When trigonal F6 Rb2 Ru1 in P-3m1 is calculated with DFT-r2SCAN, the heat of formation is -2.6 eV per atom. When rhombohedral Co1 In1 La3 in R-3c is calculated with DFT-r2SCAN, the heat of formation is -0.3 eV per atom. When monoclinic Os1 Ru1 Sb4 in P2/m is calculated with DFT-r2SCAN, the heat of formation is -0.2 eV per atom. We ran r2SCAN+rVV10 on tetragonal Br2 Ce1 Eu1 O2 in P4mm and found that its heat of formation is -3.1 eV per atom.